Simulation summary

N3 W1 Y1 (space group R3c) by r2SCAN meta-GGA => electron effective mass in the ab plane 0.68 m_0, electron effective mass along the c axis 0.69 m_0
C5H9ErN2O8 (space group C2221) by r2SCAN+rVV10 => electron effective mass along the c axis 2.9 m_0, conduction-band effective mass along a 8.0 m_0